DFT results

gaseous PtCp(OH), name: (cyclopentadienyl)(hydroxo)platinum by ωB97M-V//ωB97X-D3(BJ) => Pt 5d share of the orbital emptied by vertical ionization 44 %, C 2p share of the orbital emptied by vertical ionization 30 %, Pt 6s share of the orbital emptied by vertical ionization 18 %, O 2p share of the orbital emptied by vertical ionization 6 %, root-mean-square radius of the orbital emptied by vertical ionization 1.9 Å
gaseous Pt(O2CH), name: (formato)platinum by ωB97M-V//ωB97X-D3(BJ) (remark: spin-contaminated; lacks the spin-orbit correction) => Pt 5d share of the orbital emptied by vertical ionization 68 %, O 2p share of the orbital emptied by vertical ionization 27 %, root-mean-square radius of the orbital emptied by vertical ionization 1.4 Å